DFT results

Within r²SCAN+rVV10, a freestanding Hf<sub>0.5</sub>Zr<sub>0.5</sub>O<sub>2</sub> membrane with (100) faces and 6 cation layers, derived from the antipolar orthorhombic Pbca polymorph (Miller indices referred to a 10.0 × 5.2 × 5.1 Å cell, alternating Hf and Zr planes, under -1.5% biaxial strain, clean surfaces) (remark: this method missed its lab check; it may have no barrier to the lower form; only metastable) is found to have a Δd_2,3/d<sub>bulk</sub> (cation layers counted from the higher-vacuum-level face) of 0.3 %, a Δd_3,4/d<sub>bulk</sub> (cation layers counted from the higher-vacuum-level face) of -0.3 % and a Δd_4,5/d<sub>bulk</sub> (cation layers counted from the higher-vacuum-level face) of 0.2 %.